{"compound": "Ti4NiCu", "space_group": "P4/mmm", "method": "EAM (force field)", "remark": "doubtful: it relaxed to a cell whose proportions differ from the given one's by over 8%", "V/N [Å3/atom]": 15.5}